Computed values

The band of the O-H stretch of weakly hydrogen-bonded OH bonded to Si (one mode per cell) at the reacting site after the step O-H* + MoO2Cl2 → O-MoO2Cl* + HCl on Si(111) slab bearing a single chemisorbed OH on every top-layer atom (cell area 1.2 nm²) was studied in r2SCAN+rVV10 (remark: not checked against measurements; an idealized termination; the product may have lower forms), where its IR intensity per cell from the dynamic dipole normal to the surface equals 23 km/mol. Within harmonic transition-state theory on optB88-vdW//rev-vdW-DF2, the formation of 2 N* from surface-bound N2 on the (321) facet of Mo with NH already adsorbed at an areal density of 12.6 nm⁻² (surface cell area 1.11 nm²) (remark: the same calculation in rev-vdW-DF2 missed its lab check on clean surfaces' barriers; the barrier may be too high, as the path starts above the reactants' lowest state; the layer rearranges into a higher form than its reference, and a lower one may exist) is found to have a log10(k1/s⁻¹), forward step, T = 200 °C of 2.5, a log10(k1/s⁻¹), forward step, T = 300 °C of 4.1, a log10(k1/s⁻¹), forward step, T = 400 °C of 5.2 and a log10 of the reverse rate constant in s⁻¹ at 300 °C, per site at unit coverages of -11.0. Within r2SCAN molecular dynamics, one impact of a neutral 50 eV Ar atom on Si0.5Ge0.5(100)-2×1 passivated with one chlorine atom per dimer atom (normal-incidence trajectory aimed 0.1 Å off the highest atom (Cl), 0.10 Å from Cl at height 2.0 Å above the top and 0.75 Å from top-level Ge, slab at 0 K, depths from the highest host atom, positive downward) (remark: one trajectory, not a mean) is found to have a slab KE at t = 603 fs of 7.68 eV. Within r2SCAN molecular dynamics, the recoil ejection of Al from the surface of initially clean Al(111) with 29.0 F atoms added per nm² (kick along the outward normal to the Al atom, which has 6 Al-F and 3 Al-Al bonds to the surface and lies 0.98 Å below the highest atom, 0.83 nm² cell at 0 K) (remark: this method missed its lab check on differences between elements' cohesive energies; it probably has to squeeze past another atom) is found to have a threshold recoil energy of 22.1 eV and an Eth(recoil)/E_removal(frozen atoms) of 1.26. Within PBEsol on HSE06 geometries, a defect pair of N replacing O and Mg replacing Zr in monoclinic zirconia (q = +2, S = 1/2, 3-fold coordinated O site with a mean Zr–O distance of 2.09 Å, approximate C1 symmetry) is found to have a net spin magnetization summed over all Mg sites of 0.02 electrons, a net spin magnetization summed over all N sites of 0.49 electrons, a net spin magnetization summed over all O sites of 0.41 electrons and a net spin magnetization summed over all Zr sites of 0.08 electrons. an O vacancy with 2 La in place of 2 Hf beside it near the interface of amorphous HfO2 on monolayer MoS2 (1.1 Å into the amorphous HfO2 from interface 1) was studied in HISS (remark: one site in one model; the defect moves or rebonds away from this site; a nearby site is lower; a lower state of another sort isn't counted; includes a wider rearrangement of the stack; the same calculation in HSE06 missed its lab check), where its Fermi level at the +1/0 charge-state crossover, relative to the monolayer MoS2 VBM equals 0.36 eV. Ar migration by the interstitial mechanism in Ti2AlC in P63/mmc (on the way Ar takes a site of Al and pushes that atom out, at the highest saddle for diffusion within the (001) plane, Ar next to 2 Ti and 3 Al, host Al displaced off the lattice sites) was studied in r2SCAN meta-GGA, where its net Bader charge of argon equals -0.31 e and its Bader atomic volume of argon equals 18.6 Å^3. An O atom (bonded to 2 In and 1 Ga; 2.82 Å from the defect) at an O vacancy holding one H (charge -1; as H on metal; the missing O was bonded to 3 In and 1 Ga; nearest metals Ga at 1.7 Å, In at 2.0 Å, In at 2.4 Å, In at 2.7 Å and In at 2.9 Å) in amorphous oxide of In and Ga in the atomic ratio 1:1 was studied in r2SCAN meta-GGA (remark: not checked against measurements; a learned potential made the glass; the structure isn't a minimum in HSE06; it may ionize in a larger cell; metals trap two of the electrons, and in HSE06 such forms are almost never as stable as charge +1; without the cell's charged background, about 0.2 eV higher per unit of positive charge; with the core hole its sign may differ), where its O 1s binding energy shift in the initial-state approximation, relative to the O mean in the pristine film equals 0.27 eV and its change in the atom's initial-state O 1s binding energy on introducing the defect equals -0.28 eV. Within r2SCAN on r2SCAN+rVV10 geometries, an Al atom (bonded to 3 Cl, and to F of the surface) of intact adsorbed AlCl3 on fluorinated m-HfO2(-111) at a coverage of 18.3 F atoms nm⁻² (areal coverage of 0.76 per square nanometer) (remark: the surface is metastable, as it has a lower form; a bond of the surface opens) is found to have a ground-state Bader charge of Al of 2.42 e, a net Bader charge of the core-ionized aluminum atom, core-hole charge included of 2.66 e and an adsorbate Bader electron gain in the core-hole state (overstates charge transfer) of 0.15. Cu migration by the vacancy mechanism in NbSi2 in P6222 (on Nb's site, paired with a vacancy of Nb) was studied in r2SCAN meta-GGA (remark: not checked against measurements), where its solute–vacancy binding enthalpy at 0 K (positive when the pair is bound) equals 0.14 eV. polar orthorhombic (Pca21) Hf0.5Zr0.5O2 (clamped to the polar phase's (011) plane at +1% biaxial strain, in its own lowest orientation, one quasi-random Hf16Zr16O64 cell) was studied in r2SCAN meta-GGA (remark: not checked against measurements), where its smallest of the three pseudocubic lattice parameters equals 5.053 angstrom, its middle pseudocubic lattice parameter equals 5.087 angstrom and its maximum pseudocubic lattice parameter equals 5.319 angstrom. The Mo interstitial in rhombohedral barium titanate (dopant-favourable growth limit, μ_Mo − μ_Mo(elemental) = 0 eV) was studied in r2SCAN with HSE06 band edges (remark: a lower state may be missing; the guest may have taken a host atom's site; not checked against measurements), where its E_form at the VBM (q = +3) equals -2.33 eV. an As dangling bond (backed by two Ga and one Al) with added SH near the interface of Al2O3 on As-terminated GaAs(001) (1.0 Å deep in GaAs, measured from interface 2, its As-terminated (001) bottom face adjoining Al2O3) was studied in r2SCAN meta-GGA (remark: one site in one model; the site was built around H, so may be tight; a lower structure may be missing; the passivant also bonds to other atoms; not checked against measurements), where its Eb (positive = bound) vs. free SH radical, EF = E_VBM of GaAs equals 1.00 eV, its energy released on binding a free SH radical, Fermi level at the middle of the GaAs band gap equals 1.42 eV and its energy released on binding a free SH radical, EF at the CBM of GaAs equals 1.72 eV. Within DD-r2SCAN, Ir on Ti's site in rutile TiO2 in P42/mnm (net spin 0 μB at charge -1 and 1 μB at charge -2) (remark: depends on the cell's size; the host also self-traps holes; such values missed their lab check) is found to have a free-to-bound emission linewidth at 0 K (hole capture in charge state -2) of 0.47 eV. Within DD-PBE0 on HSE06 geometries, W replacing In in IGZO in P2/m, no. 10 (Ga and Zn ordered in rows, charge +2, spin 1/2, on the In site with 6 O at a mean 2.19 Å, about Ci symmetry, nucleus: In with 6 O at 2.13 to 2.29 Å, 3.35 Å from the atom with the most spin, mean of 2 alike) (remark: sensitive to the k-mesh) is found to have a CQ(¹¹⁵In) of 165 MHz and a spin density integrated over the atom's Voronoi cell of 0.015 electrons. An ordered monolayer of the thiol C11H25NS (R-SH → RS* + ½ H2, R = 11-aminoundecyl) on clean NiAl(110) surface was studied in rev-vdW-DF2 (remark: this kind of calculation missed its lab check), where its most favorable packing density by energy per molecule (3.46 or 4.33) equals 3.46 molecules/nm². Cd/GaSe monolayer with one upper-face Se monovacancy (one Cd atom, no substrate) was studied in rev-vdW-DF2 on r2SCAN+rVV10 geometries (remark: the same calculation in r2SCAN+rVV10 missed its lab check), where its transition-state energy relative to the isolated atom, for passage through the sheet equals 1.30 eV and its energy at the through-sheet saddle point with respect to an adatom on the defect-free sheet equals 1.42 eV. A defect pair of Ta replacing Hf and Sc replacing Hf in ordered Hf0.5Zr0.5O2 in Pc, no. 7 (chemically ordered alloy, most stable configuration at every charge state) was studied in HSE06 hybrid DFT (remark: the supercell may bias an open shell's anisotropy; not checked against measurements), where its change in defect formation energy at -1.5% volumetric strain under hydrostatic deformation, charge state -1, Fermi level at the VBM equals -16 meV, its change in defect formation energy at +1.5% volumetric strain under hydrostatic deformation, charge state -1, Fermi level at the VBM equals 17 meV, its change in defect formation energy at -2% biaxial strain in the (001) plane for charge state -1, with the Fermi level at the VBM equals -101 meV, its change in defect formation energy at +2% biaxial strain in the (001) plane for charge state -1, with the Fermi level at the VBM equals 46 meV, its strain-induced shift in formation energy for charge state q = -1 with EF at the valence band maximum, uniaxial stress along [100], ε = -1% equals -43 meV and its strain-induced shift in formation energy for charge state q = -1 with EF at the valence band maximum, uniaxial stress along [100], ε = +1% equals 36 meV. an unsupported 5-cation-layer slab model of the (111) surface of cubic fluorite CeO2 (Fm-3m) (with 3 adsorbed HCl per face in a 51 Å² surface unit cell) was studied in r2SCAN+rVV10 (remark: not checked against measurements), where its average surface M–O_3c bond length equals 2.19 angstrom, its mean net Bader charge of surface O coordinated to 3 metal atoms equals -1.10 e, its average surface M–O_4c bond length equals 2.36 angstrom, its mean net Bader charge of surface O coordinated to 4 metal atoms equals -1.18 e, its mean bond distance from surface OH to its 3 neighbouring cations equals 2.43 angstrom and its mean QTAIM charge of surface OH with 3 nearest-neighbour cations equals -0.64 e. Within PBEsol on rescaled r2SCAN geometries, cleavage through a sheet of Ag on Cu sites in the (100) plane of Cu in Fm-3m (3.92 Ag per nm² or 1 per 4 primitive cells of the plane, neutral cell, cut between atomic planes 1.79 Å apart) (remark: not checked against measurements) is found to have a relaxed work of separation W_sep (both surfaces combined) of 3.25 J m⁻². Within RPBE//r2SCAN+rVV10, the reaction Ga-O-H* + SiMe3(NMe2) → Ga-O-SiMe3* + HNMe2 (next cycle's ligand exchange; following O-H* + GaMe3 → O-GaMe2* + CH4 and then O-GaMe2* + H2O → O-GaMe(OH)* + CH4 and then O-GaMe(OH)* + H2O → O-Ga(OH)2* + CH4; the grafted Ga is bonded to one O and one OH of the surface) on α-cristobalite SiO2(101) with a single-silanol density of 4.9 nm⁻² (1.63 nm² supercell) (remark: r2SCAN+rVV10 missed its lab check on barriers; a higher saddle may lie on the way; the barrier may be largely the molecule's release from another site; the starting surface has a lower form) is found to have an intrinsic activation energy (adsorbed state to transition state) of 1.30 eV, a barrier height measured from the separated reactants of 0.99 eV and a back-reaction barrier from the surface-bound products of 1.41 eV. The reaction PH2C(CH3)3(g) → PHC(CH3)3* + H* (dissociative adsorption; PHC(CH3)3 goes to the Ga atom and H to the P atom) at two bonded surface atoms (bare Ga and bare P) on clean (110)-oriented GaP surface (1.25 nm² supercell) was studied in r2SCAN+rVV10, where its ZPVE correction to ΔE‡ referenced to the adsorbed reactants equals -0.12 eV, its ZPE contribution to the barrier height measured from the separated reactants equals -0.09 eV, its change in zero-point energy upon adsorption, before any reaction equals 0.03 eV and its ΔZPE of reaction from the separated reactants to the product equals 0.00 eV. Within HSE06 ΔSCF on r2SCAN+rVV10 geometries, an O atom (bonded to Mo) of intact adsorbed MoO2Cl2 on clean In0.5Ga0.5As(110) (areal coverage of 0.69 per square nanometer) (remark: not checked against measurements; the alloy is an ordered stand-in; less sure, as electrons probably drifted into a level that the hole pulls down) is found to have a chemical shift ΔEb of the oxygen 1s binding energy relative to oxygen bonded to molybdenum in MoO2Cl2 vapour of -2.67 eV. Within HISS, hydrogen interstitial defect in amorphous In-Hf-Zn oxide of metal composition In:Hf:Zn = 3:1:2 (EF at the CBM, referenced to ½H2) (remark: a learned potential made the glass; not checked against measurements; some of its traps are shallow in r2SCAN, and may ionise in a larger cell) is found to have a standard deviation of the formation energy over sites, charge state -1 of 0.42 eV.